Task: estimate the DFT-r2SCAN result for a neutral Ba vacancy in BaCoS2O8 (R-3) (48-atom cell).
Answer: net spin moment of the cell 14 μB and largest spin moment on one atom 2.938 μB